DFT results

formula	symmetry	system	theory	remark	magnetic moment [μB per atom]	expt.
vanadium lead oxide (VPbO₂)	R3̄m	[11̄00] axis strained by +3%, remaining dimensions unchanged	MS-B86bl	-	0.5	-
manganese copper nitride (Mn₃CuN)	P4̄m2	-	hybrid DFT (HSE06)	-	0.0	-
tin hafnium vanadium sulfide (SnHfV₂S₈)	P2/m	-	HSE06+D3(BJ)	doubtful: the cell isn't fully relaxed	0.2	-
manganese titanium fluoride (MnTiF₆)	Fm3̄m	uniaxial [111] strain of -1%	DFT (PBEsol)	-	0.6	-
alpha-Sr₂VO₄	-	(100) plane strained biaxially by +2.4%, remaining dimensions unchanged	AM05	-	0.1	-
MnFe₂Ni intermetallic	I4/mmm	ε_biax = -1% in the (001) plane	HSE12s	doubtful: it relaxed to a cell whose proportions differ from the given one's by over 8%	2.9	-
nickel gallium oxide (NiGa₂O₄)	P3̄m1	-	rVV10	-	0.3	-
Ta2Ti3C2N3	P3m1	-	r2SCAN+SOC	-	0.2	-
CoPt₂Pd intermetallic	P4/mmm	-	r2SCAN+SOC	-	0.7	-
CoPdAg2In	P3m1	-	SCAN	-	0.4	-
YCoC	P42/mmc	-	DFT (r2SCAN)	-	0.4	-
scandium chromium sulfide (Sc₂CrS₄)	C2/m	-	DFT (r2SCAN)	-	0.6	-
vanadium selenide (VSe₂)	R3m	under 3 GPa	r2SCAN+D3(BJ)	-	0.3	-
barium manganese oxide (Ba₂MnO₃)	Immm	-	PBEsol+U	-	0.6	-
MnPt₃ intermetallic	Pm3̄m	using the MnFe₃ cell parameters	OFR2	-	1.0	unstrained MnPt3 (Cu3Au type, Pm-3m): saturation moment per atom = 1.03 μB (77 K)
barium tin manganese oxide (Ba₂SnMnO₆)	Fm3̄m	-	HISS	not the ground state	0.3	-
calcium platinum iron nitride (Ca₂PtFeN)	P4/mmm	-	DFT-LDA	-	0.3	-
MnPSe₄	P1̄	-	vdW-DF-cx	-	0.4	-
YBaCuFeO₅	P4mm	[001] axis strained by +2%, remaining dimensions unchanged	DFT (PBEsol)	not the ground state	0.5	-
Fe₃CoNi intermetallic	Cmcm	-	DFT-LDA	-	1.8	-
VRuTaO6	P42nm	-	MS0	-	0.1	-
CrAu₅ intermetallic	Cmmm	ε_biax = -2.25% in the (001) plane	DFT (r2SCAN)	-	0.0	-
TiAu₂Cu intermetallic	P4mm	-	DFT-LDA	-	0.1	-
TaRhNiMn intermetallic	I4̄m2	-	MN15-L	-	0.0	-
IrWO5	I4mm	-	DFT (PBEsol)	doubtful	0.3	-
Ti3Ag4	I4/mmm	-	DFT (r2SCAN)	-	0.1	-
iridium ruthenium platinum oxide (IrRuPt₂O₈)	Immm	-	HSEsol	doubtful: the cells may be in different spin or electronic states, so their differences needn't come from the stated change	0.1	-
manganese mercury selenide (MnHgSe₂)	R3̄m	-	hybrid DFT (HSE06)	-	0.8	-
VZrCrRu intermetallic	P4mm	-	LAK	doubtful	0.2	-
CrSi2	P4/mmm	-	SCAN	not the ground state	0.6	-
cobalt nitride (Co₆N)	P3̄1m	-	DFT-LDA	-	1.0	-
potassium cobalt oxide (KCoO₂)	P4/nmm	ε_biax = +1% in the (001) plane	LDA+U	not the ground state	1.0	-